First-principles data

| compound | functional | Hirshfeld charge on the Mo in the first reactant [e] | H-H distance (reacting bond in the second reactant) [Å] | H-H Mayer bond order (reacting bond in the second reactant) |
|---|---|---|---|---|
| gas-phase oxidative addition MoHCp(CO)2 + H2 → MoH3Cp(CO)2 | ωB97X-D3(BJ) | 0.36 | 0.76 | 1.00 |